[RPBE] isolated Ge adatom on W(110) (remark: not checked against measurements): adsorption energy relative to the free atom (negative = bound) = -4.634 eV
[r²SCAN+rVV10] Ge(111):H (one H per top Ge atom) after 7.2 nm⁻² of the H is displaced by F, 1.25 nm² cell (remark: this method missed its lab check on level shifts): energy of the highest occupied electronic state in the slab's upper half, with the vacuum level at zero = -7.24 eV, E_CBM − E_vac for the slab's top half = -6.56 eV
[HSE06-D3(BJ)//r²SCAN+rVV10] non-crystalline SiO2 with 4.1 surface OH per nm², reaction O-H* + O-SiH2Me* → (O)2SiHMe* + H2 (later ligand exchange; following O-H* + SiH3Me → O-SiH2Me* + H2; the grafted Si is bonded to one O of the surface), 1.45 nm² cell (remark: r2SCAN+rVV10 missed its lab check on barriers; one patch of a glass that a learned potential made): barrier height = 1.43 eV, activation energy of the reverse reaction starting from the adsorbed products = 2.08 eV
[HSE06 on r²SCAN geometries] InGaZnO4 (amorphous, low density, 5.53 g/cm³), O atom (bonded to 1 Ga and 2 Zn; 2.67 Å from the defect) at an O vacancy with one H 2.7 Å away (charge -1; as H on metal; the missing O was bonded to 1 Ga and 2 Zn; the metals nearest to the vacant site are Ga at 1.4 Å, Zn at 1.8 Å, Ga at 2.9 Å, Zn at 3.4 Å and Ga at 3.7 Å) (remark: such values missed their lab check; a learned potential made the glass; metals trap two of the electrons, and in HSE06 such forms are almost never as stable as charge +1): ¹⁷O quadrupolar coupling constant C_Q = 4.04 MHz
[r²SCAN] 4H-carborundum, phosphorus–vacancy defect pair (P_C–Vac_Si), 4H polytype, charge -3, on the Si site with 4 C at 1.88 to 1.89 Å and the C site with 4 Si at 1.89 Å (remark: such values missed their lab check): initial-state contribution to the C 1s XPS binding-energy shift from the pristine crystal, averaged over 3 atoms 2.4 Å from the defect centre = -2.71 eV
[RPBE//r²SCAN+rVV10] HfF4(100), ligand transfer F* + SiCl2(CH3)2 → Cl* + SiFCl(CH3)2, which hands Cl to a top Hf atom (originally bonded to 6 F), 1.52 nm² cell (remark: r2SCAN+rVV10 missed its lab check on barriers; a more strongly bound state lies off this path): overall activation energy with desorption included, taken as the largest climb from any state to a later one = 1.23 eV
[PBEsol ΔSCF on r²SCAN+rVV10 geometries] clean monoclinic ZrO2(-111) slab, Ga atom (bonded to 3 C, and to O of the surface) of intact adsorbed GaEt3, coverage 0.75 per nm² (remark: its lab check passed, but had no case like this; its calibration, in a metal, may not carry over): Ga 2p3/2 core ionization energy (relative to the vacuum level of the surface with no adsorbate, calibrated using one experimental peak) = 1120.83 eV
[ωB97M-V//ωB97X-D3(BJ)] gaseous Ru(NH2)2Cl2(CO)2: singlet–triplet gap (ET − ES) = 42.4 kJ/mol
[RPBE//rev-vdW-DF2] bond-breaking step SiH4* → SiH3* + H* on iodine-precovered molybdenum (321), 6.3 I nm⁻², 1.11 nm² cell (remark: not checked against measurements; an adsorbed state may be short-lived; it may split as it lands): reaction energy with each species adsorbed separately = -0.95 eV
[transition-state theory with Eckart tunneling on PBE0-D3(BJ)//ωB97X-D3(BJ)] formation of RuHCl(PF3)4 from Ru(PF3)4 and HCl by gas-phase oxidative addition (remark: the same calculation in ωB97M-V missed its lab check on rates; overstated, as the saddle lies below the reactants; may be far slower at low pressure): log10 of the bimolecular rate constant in cm³/(molecule·s) at 100 °C (high-pressure limit) = -9.4, log10 of the bimolecular rate constant in cm³/(molecule·s) at 200 °C (high-pressure limit) = -9.5, log10 of the bimolecular rate constant in cm³/(molecule·s) at 300 °C (high-pressure limit) = -9.8, log10 of the bimolecular rate constant in cm³/(molecule·s) at 400 °C (high-pressure limit) = -10.3
[r²SCAN+rVV10] amorphous HfO2 with 6.7×10¹⁴ F atoms/cm², ligand transfer F* + Hhfac → hfac* + HF, which hands hfac to a top Hf atom (originally bonded to 5 F and 1 O), 1.19 nm² cell (remark: not checked against measurements; one patch of a glass that a learned potential made; the surface is metastable, as it has a lower form): E(most strongly bound state found) − E(separated reactants) = -1.66 eV, ΔEr from the lowest-energy bound state found to the separated products = 1.21 eV
[TASK] V_Si-2H complex near the Si4O5N2/Si(001) interface, 1.0 Å into the Si from interface 1 (remark: one site in one model; one charge is only metastable; includes a wider rearrangement of the stack; the same calculation in HSE06 missed its lab check): E(+2/0) − EV, with EV of Si = -0.65 eV, E(+1/0) − EV, with EV of Si = -1.00 eV, E(0/-1) − EV, with EV of Si = 1.82 eV, E(0/-2) − EV, with EV of Si = 1.63 eV
[r²SCAN] gallium monoarsenide, selenium–tin defect pair (Se_As–Sn_Ga), charge 0 (remark: such values missed their lab check, which had only other elements; one k-point can split like atoms by about 0.3 eV): initial-state contribution to the Ga 2p XPS binding-energy shift from the pristine crystal, averaged over 3 atoms 2.8 Å from the defect centre = 0.20 eV, initial-state contribution to the Ga 2p XPS binding-energy shift from the pristine crystal, averaged over 3 atoms 5.0 Å from the defect centre = 0.04 eV, initial-state contribution to the Ga 2p XPS binding-energy shift from the pristine crystal, averaged over 2 atoms 5.9 Å from the defect centre = -0.13 eV
[r²SCAN on HSE06 geometries] alpha-aluminum(III) oxide in R-3c, magnesium–magnesium defect pair (Mg_Al–Mg_Al), charge -1, spin 1/2, about C1 symmetry, nucleus: Al with 6 O at 1.83 to 1.95 Å, 1.95 Å from the atom with the most spin: aluminum-27 nuclear quadrupole coupling eQV_zz/h = 2.42 MHz, atomic spin population (Voronoi partitioning) = -0.005 electrons
[optB88-vdW//rev-vdW-DF2] dissociation of Al(acac)(CH3)* into Al(CH3)* and acac* (acac = acetylacetonate) at Rh(100), acac: acetylacetonate (remark: the same calculation in rev-vdW-DF2 missed its lab check): reaction barrier measured from the adsorbed reactant = 1.17 eV
[transition-state theory on r²SCAN+rVV10] Si(111) with a monolayer of Br (one on each outermost Si atom), etch step (*Si)3SiBr + MeOH(g) → (*Si)3Si(OCH3) + HBr(g) (MeOH replacing Br), 1.15 nm² cell (remark: this method missed its lab check on barriers): log10 reaction rate (s⁻¹ per free site, from gas, 1 Torr, 25 °C) = -40.8, log10 reaction rate (s⁻¹ per free site, from gas, 1 Torr, 250 °C) = -23.4, log10 reaction rate (s⁻¹ per free site, from gas, 1 Torr, 600 °C) = -14.0, log10 of the rate constant in s⁻¹ for reaction from the adsorbed state at 25 °C = -34.7, log10 of the rate constant in s⁻¹ for reaction from the adsorbed state at 250 °C = -16.0, log10 of the rate constant in s⁻¹ for reaction from the adsorbed state at 600 °C = -6.1
[r²SCAN+rVV10 + harmonic transition-state theory on rescaled r²SCAN geometries and vibrations] vanadium(III) nitride in P-6m2, chlorine hopping between interstitial positions, at rest Cl takes a site of N and pushes that atom out, in the fastest direction, along [001], under 1 bar of Cl2, as if the solution stayed dilute and no compound formed (remark: not checked against measurements; the lowest interstitial has a host atom off its site, which may take a high barrier to reach; in the undisturbed crystal it would dissolve less, bind to vacancies much more strongly and perhaps move faster; the small cell strains the interstitial, raising its energy; the small cell strains the saddle, raising its energy; one saddle of the network is mostly a move of host atoms, with an assumed prefactor; a lower path may have been missed): log10 permeability in atoms/(m·s) at 100 °C = -168.6, log10 permeability in atoms/(m·s) at 400 °C = -85.6, log10 permeability in atoms/(m·s) at 800 °C = -47.0
[RPBE//r²SCAN+rVV10] rearranged hydroxylated hexagonal La2O3(0001) surface with OH groups, after substitution of Br for 2.5 OH per nm², reaction OH(surface) + 1/2 Br2(g) → Br(surface) + 1/2 O2(g) + 1/2 H2(g), 1.20 nm² cell (remark: not checked against measurements; a rebuilt layer, which a real surface needn't reach): average ΔE of reaction over the coverage range from zero to the present coverage = 0.77 eV
[optB86b-vdW on r²SCAN geometries] titanium(IV) carbide in Fm-3m, lanthanum dopant on a titanium site (La_Ti), rich limits set by the pure elements or spontaneous vacancies, ignoring other compounds (remark: not checked against measurements): dissolution energy of La from bulk La (Ti-rich) = 6.04 eV, dissolution energy of La from bulk La (C-rich) = 5.18 eV
[HSE] Al on Si's site with added H near the interface of nitrided SiO2 on 4H-SiC(11-20), 2.1 Å into the 4H-SiC from interface 1 (remark: one site in one model; shallow levels aren't counted; its depth differs with its charge): energetically favored charge state across the whole 4H-SiC bandgap = 0.00 e
[r²SCAN+rVV10] short-circuited Ir/o-Hf0.5Zr0.5O2/Ir heterostructure (polar Pca2_1 phase, all layers (111)-oriented), 6 cation planes thick, ordered alloy, fcc Ir strained to fit the film, abrupt single-domain model, polarization counted from cubic fluorite, with 1/2 H added for each outermost cation at its top interface, polarized toward the top interface (remark: not checked against measurements): change in electron barrier height at the top interface relative to the stoichiometric interface = -0.26 eV
[HSE] β-Ga2O3 in C2/m, Pb on Ga's site, on the Ga site with 6 O neighbours at a mean 2.00 Å, net spin 0 μB at charge +1 and 1 μB at charge 0 (remark: one charge is never the lowest (negative U)): E(0/+) - E_VBM = 3.43 eV, E_CBM - E(0/+) = 0.78 eV
[RPBE//r²SCAN+rVV10] surface-hydroxylated bixbyite Y2O3(111) (3.1 × 10¹⁴ bridging OH/cm²) after HCl uptake of 2.1 × 10¹⁴ cm⁻², 1.94 nm² cell (remark: a rebuilt layer, which a real surface needn't reach): modification-induced vacuum level shift, measured against the potential deep inside the slab = 0.29 eV
[HSE06 on r²SCAN geometries] indium gallium oxide (amorphous, 2 In per 1 Ga), Ga atom (bonded to 5 O; to 4 O without the defect; 2.40 Å from the defect) at interstitial H (charge +1; as a hydroxyl; nearest metals Ga at 2.4 Å, In at 2.6 Å, Ga at 2.8 Å, Ga at 2.9 Å and In at 3.0 Å) (remark: such values missed their lab check; a learned potential made the glass; the sign means little, as η is near 1): ⁷¹Ga quadrupole coupling C_Q (eQV_zz/h) = -23.9 MHz
[r²SCAN ΔSCF on r²SCAN+rVV10 geometries] (0001)-oriented β-Si3N4 with surface concentrations of 6.0 × 10¹⁴ NH2/cm² and 6.0 × 10¹⁴ NH/cm², Si atom (in Cl4Si2; bonded to 3 Cl and Si) of the adsorbed product of the step N-Si(SiCl3)Cl2* + H → N-Si(SiCl3)Cl* + HCl (earlier: Si2Cl6 binds at N-H and loses Cl as HCl; SiCl3 = trichlorosilyl), coverage 0.67 per nm² (remark: its lab check passed, but had no case like this; the product may have lower forms): Si 2p3/2 core ionization energy (relative to the vacuum level of the surface with no adsorbate, calibrated using one experimental peak) = 107.04 eV, Si 2p3/2 chemical shift referenced to the substrate's own Si 2p3/2 line = 2.37 eV, Si 2p3/2 initial-state shift vs. the substrate line = 2.53 eV, final-state relaxation term in BE(Si 2p3/2) − BE(substrate Si 2p3/2) = -0.16 eV
[HSE] hafnium(IV) silicate in I4_1/amd, migration of the S_O–Vac_O pair, path: the lowest for long-range travel, charge +2 (remark: not checked against measurements): lowest principal value of the elastic dipole difference, saddle point minus orientation-averaged ground state (positive = expansive) = -9.6 eV, intermediate principal component of the activation elastic dipole, saddle point minus orientation-averaged ground state (positive if it expands the crystal) = 12.3 eV, largest principal value of the saddle-point elastic dipole tensor relative to the orientationally averaged ground-state dipole tensor (positive for lattice expansion) = 20.3 eV
[r²SCAN] indium gallium oxide (amorphous, 1 In per 5 Ga), Ga atom (bonded to 4 O at 1.83 to 1.86 Å) (the 3rd highest in coupling of 3 such), defect-free, quenched sample 3 (remark: such values missed their lab check; a learned potential made the glass): ⁷¹Ga quadrupole coupling C_Q (eQV_zz/h) = 8.2 MHz, asymmetry parameter of the nuclear quadrupole interaction = 0.54
[PBEsol on r²SCAN geometries] ruthenium monosilicide in Pm-3m, tin dopant on a ruthenium site (Sn_Ru) (remark: not checked against measurements; may not be converged with the cell's size): dissolution energy of Sn with elemental bulk Sn and Ru as reference states = 5.83 eV
[r²SCAN+rVV10] a-Hf2Si2O5N2, reaction Hf-O + HBr → Hf-Br + H-O of one molecule with one Hf-O bond, at one 2.27 Å bond picked as typical, with the attacked Hf bonded to 5 O and 2 N, and the leaving O to 3 Hf at angles of 101° and 106° to the bond, in the product (remark: a learned potential made the glass; other bonds change too; the molecule falls apart with no barrier; the attacked bond doesn't fully break): QTAIM charge of the attacked Hf center = 2.53 e, atoms-in-molecules (AIM) net charge of the leaving oxygen = -1.35 e, net atomic charge of the molecule's Br from Bader analysis = -0.61 e, q_Bader(transferred H) = 0.66 e
[G0W0@ωB97X-D3(BJ)//ωB97X-D3(BJ)] gaseous AlMe2Br, name: bromodimethylaluminium (remark: not checked against measurements): binding energy of occupied level 2 counted down from the HOMO, degenerate levels counted once = 10.9 eV, binding energy of occupied level 3 counted down from the HOMO, degenerate levels counted once = 11.3 eV, binding energy of occupied level 4 counted down from the HOMO, degenerate levels counted once = 13.9 eV, binding energy of occupied level 5 counted down from the HOMO, degenerate levels counted once = 14.2 eV, binding energy of occupied level 6 counted down from the HOMO, degenerate levels counted once = 14.4 eV, binding energy of occupied level 7 counted down from the HOMO, degenerate levels counted once = 22.3 eV
[harmonic transition-state theory on r²SCAN+rVV10//rev-vdW-DF2] reaction RuO(cymene)* → RuO* + cymene* on Ru(10-11), cymene: p-cymene (remark: the same calculation in rev-vdW-DF2 missed its lab check on barriers; the barrier may be far too high, as the path may not begin at the reactant's lowest pose): log₁₀(k_−1/s⁻¹), reverse step, per site with θ = 1 for each reacting adsorbate, T = 300 °C = 2.6
[HISS] interstitial hydrogen near the interface of an Al2O3 layer on As-terminated GaAs(001), 3.5 Å into the amorphous Al2O3 from interface 2, the lower As-terminated (001) face of GaAs against Al2O3, bonded to 1 O at charge +1, bonded to 1 Al at charge -1 (remark: one site in one model; shallow levels aren't counted; its depth differs with its charge): energetically favoured charge state with EF at the top of the GaAs valence band = 1 e, thermodynamically stable charge state at EF = E_CBM in GaAs = -1 e